With r²SCAN on r²SCAN+rVV10 geometries, we obtain for an unsupported 6-cation-layer (001) slab cleaved from ferroelectric o-ZrO2 (Pca21) (polar axis ∥ c, NH3 coverage of 2 per 27 Å² cell on each face, face signs from as-cut P) (remark: not checked against measurements) an energy of the crystal that it was cut from relative to the bulk monoclinic (P21/c) phase of 50.0 meV per cation. Calculations on a free-standing HfO2 slab (parent phase: tetragonal P42/nmc, orientation: (001), cation layers: 4) (Miller indices refer to a 3.6 × 3.6 × 5.2 Å cell, 2 O per 25 Å² cell on each surface replaced by 2 F each) with LDA on r²SCAN+rVV10 geometries (remark: not checked against measurements) yield an energy of the crystal that it was cut from relative to the bulk monoclinic (P21/c) phase of 114.6 meV per cation. With HSE06 on r²SCAN+rVV10 geometries, we obtain for an unsupported 6-cation-layer (001) slab cleaved from ferroelectric o-Hf0.5Zr0.5O2 (Pca21) (HF coverage of 1 per 26 Å² on each side, polar axis along [001], Hf and Zr on alternating planes, faces identified by the as-cut polarization) (remark: not checked against measurements) an energy of the crystal that it was cut from relative to the bulk monoclinic (P21/c) phase of 67.1 meV per cation.